Calculated properties

At the r²SCAN level, rhombohedral LaNiO₃ shows a lattice constant a of 5.461 angstrom and a unit-cell parameter c of 13.09 angstrom. In the lab, it shows a = 5.452, c = 13.157 Å (rhombohedral perovskite).
According to r²SCAN, lanthanum at the yttrium position in YSnF₇ (P2₁) (1 out of 4) (remark: doubtful: it includes the strain energy of another functional's geometry) has a substitutional energy of 0.16 eV.
According to N12, the (001) facet of RhAg₈ (I4/mmm) (film 4.1 angstroms in thickness) (remark: doubtful) has a mean density of states in a window of roughly ±0.2 eV centred on EF of 0.550 states/eV per atom.
At the rev-vdW-DF2 level, Na3Ag2AuC6 (C2/m) (remark: doubtful: it includes the strain energy of another functional's geometry) shows a mixing energy relative to NaAgC₂ and NaAuC₂ in the P4/mmm structure of -2.257 meV per atom.
According to r²SCAN, the (010) facet of Rb₂TiBr₄I₂ (C2/m) (film 11.2 angstroms in thickness) has a theoretical smallest valence-to-conduction band gap at the same k-point of 1.515 eV.
According to TM, the (112̄0) facet of CsPbTlCl₆ (P312) (film 14.4 angstroms in thickness) has a theoretical band gap of 2.12 eV.
At the BEEF-vdW level, Sn substituting for Ni in NiTa2O6 (P42/mnm) (1 in 4) shows a theoretical largest gap near EF of 0.767 eV and a theoretical gap between the highest occupied and lowest unoccupied levels of 0.000 eV.
According to DFT-LDA, the (001) surface of RbCuTe3 (C2/c) (15.4 Å film) has a workfunction of 4.95 eV.